polar orthorhombic (Pca21) Hf$_{0.75}$Zr$_{0.25}$O$_{2}$ with Ga on 12.5% of the cation sites and compensating vacancies on 3.12% of the O sites, fully relaxed (zero stress), one Hf$_{21}$Zr$_{7}$Ga$_{4}$O$_{62}$ SQS realization, single ferroelectric domain, Voigt axes 1 ∥ long lattice vector and 3 ∥ P counted from fluorite
functional: r²SCAN
remark: not checked against measurements; the polar phase is strongly distorted
piezoelectric tensor element e33: -1.30 C/m²
piezoelectric tensor element e31: -1.70 C/m²
piezoelectric tensor element e32: -1.40 C/m²
piezoelectric tensor element e15: -0.20 C/m²
piezoelectric tensor element e24: 0.55 C/m²

gaseous Si(nPr)(OMe)3, name: trimethoxy(propyl)silane
functional: G0W0@ωB97X-D3(BJ)//ωB97X-D3(BJ)
E$_{B}$ of occupied level 7 (numbered from the HOMO, degenerate levels grouped): 12.2 eV
E$_{B}$ of occupied level 8 (numbered from the HOMO, degenerate levels grouped): 12.5 eV
E$_{B}$ of occupied level 9 (numbered from the HOMO, degenerate levels grouped): 13.6 eV
E$_{B}$ of occupied level 10 (numbered from the HOMO, degenerate levels grouped): 13.7 eV
E$_{B}$ of occupied level 11 (numbered from the HOMO, degenerate levels grouped): 14.6 eV
E$_{B}$ of occupied level 12 (numbered from the HOMO, degenerate levels grouped): 15.1 eV

(CH$_{3}$)$_{3}$CN-elimination step of adsorbed Mo((CH$_{3}$)$_{3}$CN)2(N(CH$_{3}$)$_{2}$)2 on Mo(321) at an B areal density of 16.2 nm⁻², yielding Mo((CH$_{3}$)$_{3}$CN)(N(CH$_{3}$)$_{2}$)2* and (CH$_{3}$)$_{3}$CN*, in-plane cell area 1.67 nm²
functional: RPBE//rev-vdW-DF2
remark: an adsorbed state may be short-lived; the barrier may be far too high, as the path may not begin at the reactant's lowest pose; the surface itself rearranges; only an estimate, as no saddle converged
activation barrier relative to the adsorbed reactant: 1.01 eV

free-standing (110) slab of tetragonal (P42/nmc) ZrO$_{2}$ with 6 cation layers, 3.6 × 3.6 × 5.2 Å cell setting, 2×1 lateral supercell, adsorbate-free, no symmetry breaking allowed
functional: r2SCAN+rVV10
remark: not checked against measurements; keeps its phase only while its symmetry is held
E$_{rel}$ with respect to the lowest minimum located for this film: 132 meV per cation

amorphous In-Ga oxide (In:Ga = 3:1), Ga atom (neighbours O at 1.82, 1.85 and 1.86 Å; H at 1.56 Å; nearest metal Ga at 3.02 Å; 1.56 Å from the defect) at an O vacancy holding one H (charge +1; as H on metal; the missing O was bonded to 2 In and 2 Ga; nearest metals Ga at 1.9 Å, In at 2.3 Å, Ga at 2.4 Å, In at 2.5 Å and Ga at 3.4 Å)
functional: HSE06 ΔSCF on r2SCAN geometries
remark: not checked against measurements; a learned potential made the glass; the structure isn't a minimum in HSE06; includes a lasting rearrangement of the glass; without the cell's charged background, about 0.2 eV higher per unit of positive charge
Ga 2p binding energy relative to the average for gallium in the defect-free film: -0.14 eV

diamond-cubic Ge (Fd-3m), interstitial F next to interstitial O, at the measured lattice, charge +1, Cs symmetry, local vibrational mode: the 2nd highest of 4
functional: HSE
harmonic vibrational frequency (64-site supercell, single k-point): 550 1/cm

InGaZnO$_{4}$ (amorphous, bare surface), O atom (bonded to C; one of 5 alike) of intact adsorbed dicobalt hexacarbonyl tert-butylacetylene, adsorbate coverage of 0.86 per nm²
functional: r2SCAN ΔSCF on r2SCAN+rVV10 geometries
remark: not checked against measurements; one small patch, and a learned potential made the glass; less sure, as electrons probably drifted into a level that the hole pulls down
core-level O 1s binding-energy shift (relative to O bonded to C in gaseous CCTBA): -0.10 eV

sapphire (Al$_{2}$O$_{3}$), C$_{Al}$ defect, spin-polarized, total moment 0 μB at charge state -1 and 1 μB at charge state -2, not the lowest-energy structure but a metastable one at charge state -1
functional: HSE
remark: it has rearranged away from the named sites; one charge is never the lowest (negative U)
ΔQ (-1/-2): 6.18 amu^½ Å
largest atom displacement on changing charge state, -1/-2: 0.95 angstrom

ordered Hf$_{0.5}$Zr$_{0.5}$O$_{2}$ (No. 7), H$_{i}$-W$_{Hf}$, spin-polarized, total moment 1 μB at charge state 0 and 2 μB at charge state -1, not the lowest-energy structure but a metastable one at charge state 0
functional: r²SCAN
remark: from an extrapolated curve; such barriers missed their lab check, and real ones can be far lower
height of the crossing point above the initial-state minimum in the configuration coordinate diagram, electron capture at q = 0: 0.02 eV

joint attack of HF and H$_{3}$O⁺ in water cleaving the Si-O bond in Si(C$_{2}$H$_{5}$)(CH$_{3}$)$_{2}$-OSiH$_{3}$, a cluster representing a silylated oxide or low-k film, direct mechanism with no adduct intermediate, 3 additional explicit waters, preformed etchant complex at 1 mol/L
functional: PBE0-D3(BJ)/SMD//B3LYP-D4
remark: this method missed its lab check; the change with temperature is unreliable
decadic logarithm of the Eyring–Polanyi rate per bond in s⁻¹ at 80 °C with the pre-formed etchant complex at 1 mol dm⁻³: -1.5

gaseous InH2(hmds), name: (bis(trimethylsilyl)amido)dihydridoindium
functional: binary-encounter-Bethe (BEB) theory on G0W0 levels//ωB97X-D3(BJ)
remark: not checked against measurements
Maxwell-averaged electron ionisation rate coefficient ⟨σv⟩ at T$_{e}$ = 2 eV: 8.6e-16 m³/s
Maxwell-averaged electron ionisation rate coefficient ⟨σv⟩ at T$_{e}$ = 3 eV: 7.1e-15 m³/s
Maxwell-averaged electron ionisation rate coefficient ⟨σv⟩ at T$_{e}$ = 5 eV: 4.7e-14 m³/s
Maxwell-averaged electron ionisation rate coefficient ⟨σv⟩ at T$_{e}$ = 10 eV: 2.4e-13 m³/s

bare C54-phase TiSi$_{2}$(001), intact adsorbed BH3, adsorbate coverage of 0.64 per nm²
functional: r2SCAN on r2SCAN+rVV10 geometries
remark: the thin slab distorts; the surface is metastable, as it has a lower form; a bond of the surface opens
adsorbate-modified work function: 4.03 eV